Simulation summary

InP (space group F-43m), Si on In's site at the In core of the Lomer edge dislocation, Burgers vector 1/2⟨110⟩, line along ⟨110⟩, glide plane (001), core structure: 5/7 ring, one defect per 16.7 Å of line by HSE06 on r2SCAN geometries (remark: the same calculation in r2SCAN missed its lab check in Si; includes the potential of a charged line, which depends on the cell; the crystal between the cell's cores is strongly sheared) → segregation energy to the dislocation for charge state +1, sign chosen so that positive means attraction 1.50 eV
Ta (space group Im-3m), Al on Ta's site at the 1/2⟨111⟩ edge dislocation, Burgers vector 1/2⟨111⟩, line along ⟨112⟩, glide plane (110), one defect per 8.0 Å of line by RPBE on PBEsol geometries (remark: the same calculation in r2SCAN missed its lab check) → dislocation binding energy Eb (Eb > 0 means attraction) 0.46 eV
aluminum arsenide (space group F-43m, #216), Al vacancy at the As-core 30° Shockley partial, Burgers vector 1/6⟨112⟩, line along ⟨110⟩, glide plane (111), core structure: glide set, with its core atoms paired along the line, one defect per 16.1 Å of line by r²SCAN (remark: this method missed its lab check in Si; includes the potential of a charged line, which depends on the cell) → Eb to the dislocation (Eb > 0 attractive), EF − E_VBM = 0.69 eV 1.22 eV, Eb to the dislocation (Eb > 0 attractive), EF − E_VBM = 1.05 eV 1.28 eV
silicon (space group Fd-3m, #227), As_i at the Lomer dislocation, Burgers vector 1/2⟨110⟩, line along ⟨110⟩, glide plane (001), core structure: 5/7 ring, one defect per 15.4 Å of line by r²SCAN (remark: this method missed its lab check; the crystal between the cell's cores is strongly sheared) → Eb to the dislocation (Eb > 0 attractive), EF − E_VBM = 0.21 eV 3.05 eV, Eb to the dislocation (Eb > 0 attractive), EF − E_VBM = 0.54 eV 3.35 eV
silicon carbide (space group F-43m, #216), substitutional Ga on the Si site at the C-core 30° Shockley partial, Burgers vector 1/6⟨112⟩, line along ⟨110⟩, glide plane (111), core structure: glide set, with its core atoms paired along the line, one defect per 12.3 Å of line by dielectric-dependent r2SCAN hybrid on r2SCAN geometries (remark: the same calculation in r2SCAN missed its lab check in Si) → segregation energy to the dislocation for charge state -1, sign chosen so that positive means attraction 0.45 eV
gallium(III) nitride (space group P63mc, #186), Mg substituting for Ga at an a-type threading edge dislocation (TED), Burgers vector 1/3⟨11-20⟩, line along [0001], glide plane (1-100), core structure: 8 ring, one defect per 10.4 Å of line by HSE06 on r2SCAN geometries (remark: the same calculation in r2SCAN missed its lab check in Si; the clean core has a lower form, which was corrected for) → segregation energy to the dislocation for charge state -1, sign chosen so that positive means attraction 1.11 eV, segregation energy to the dislocation for charge state 0, sign chosen so that positive means attraction 1.75 eV
gallium antimonide (space group F-43m, #216), substitutional Zn on the Ga site at the Sb-core 90° Shockley partial, Burgers vector 1/6⟨112⟩, line along ⟨110⟩, glide plane (111), core structure: glide set, with the double-period reconstruction, one defect per 17.3 Å of line by r²SCAN (remark: this method missed its lab check in Si; includes the potential of a charged line, which depends on the cell) → segregation energy to the dislocation for charge state -1, sign chosen so that positive means attraction 0.40 eV
zinc(II) selenide (space group F-43m, #216), substitutional In on the Zn site at the Zn-core 30° Shockley partial, Burgers vector 1/6⟨112⟩, line along ⟨110⟩, glide plane (111), core structure: glide set, unreconstructed, one defect per 16.0 Å of line by r²SCAN (remark: this method missed its lab check in Si; includes the potential of a charged line, which depends on the cell) → segregation energy to the dislocation for charge state +1, sign chosen so that positive means attraction -0.26 eV
Nb (space group Im-3m), Rh on Nb's site at the 1/2⟨111⟩ screw dislocation, Burgers vector 1/2⟨111⟩, line along ⟨111⟩, one defect per 8.5 Å of line by r2SCAN on PBEsol geometries (remark: this method missed its lab check in other metals; only the best place tried, as it's hardly bound or is repelled) → dislocation binding energy Eb (Eb > 0 means attraction) -0.06 eV
aluminum antimonide (space group F-43m, #216), substitutional Si on the Al site at the Sb-core 30° Shockley partial, Burgers vector 1/6⟨112⟩, line along ⟨110⟩, glide plane (111), core structure: glide set, with its core atoms paired along the line, one defect per 17.5 Å of line by dielectric-dependent r2SCAN hybrid on r2SCAN geometries (remark: the same calculation in r2SCAN missed its lab check in Si; the core shifts or is rebuilt, so it depends on the defects' spacing; includes the potential of a charged line, which depends on the cell) → Eb to the dislocation (Eb > 0 attractive), EF at midgap, q_core = -1, q_bulk = +1 0.46 eV
zirconium (space group P63/mmc, #194), Cu_Zr at the prismatic ⟨a⟩ edge dislocation, Burgers vector b = 1/3⟨11-20⟩, dislocation line ∥ [0001], glide plane (1-100), defect spacing along the line 10.2 Å by RPBE on PBEsol geometries (remark: the same calculation in r2SCAN missed its lab check in other metals) → dislocation binding energy Eb (Eb > 0 means attraction) 0.92 eV
gallium(III) phosphide (space group F-43m, #216), H_i at the 30° P-core Shockley partial, Burgers vector 1/6⟨112⟩, line along ⟨110⟩, glide plane (111), core structure: glide set, with its core atoms paired along the line, one defect per 15.4 Å of line by r²SCAN (remark: this method missed its lab check in Si; includes the potential of a charged line, which depends on the cell) → Eb to the dislocation (Eb > 0 attractive), EF − E_VBM = 0.29 eV 0.70 eV, Eb to the dislocation (Eb > 0 attractive), EF − E_VBM = 1 eV 2.12 eV
gallium(III) arsenide (space group F-43m, #216), Ga-site Cr at a perfect 60° dislocation with Ga core, Burgers vector 1/2⟨110⟩, line along ⟨110⟩, glide plane (111), core structure: glide set, with a 5/7 ring and a single period, one defect per 16.0 Å of line by r²SCAN (remark: this method missed its lab check in Si; includes the potential of a charged line, which depends on the cell) → segregation energy to the dislocation for charge state -1, sign chosen so that positive means attraction 0.87 eV
germanium (space group Fd-3m, #227), Bi substituting for Ge at the Lomer dislocation, Burgers vector 1/2⟨110⟩, line along ⟨110⟩, glide plane (001), core structure: 5/7 ring, one defect per 16.1 Å of line by HSE06 on r2SCAN geometries (remark: the same calculation in r2SCAN missed its lab check in Si; an electronic state is unsure; the crystal between the cell's cores is strongly sheared) → Eb to the dislocation (Eb > 0 attractive), EF − E_VBM = 0.05 eV 0.70 eV, Eb to the dislocation (Eb > 0 attractive), EF − E_VBM = 0.14 eV 0.70 eV